DFT results

Calculations on hexagonal SrAlSn (P6_3mc) with linear response in PBEsol yield an electron-phonon coupling λ of 0.54.